Calculated properties

## monoclinic Hf8C3N2 (C2/m, #12)
r2SCAN results
net magnetic moment μ: 0.00 μB per atom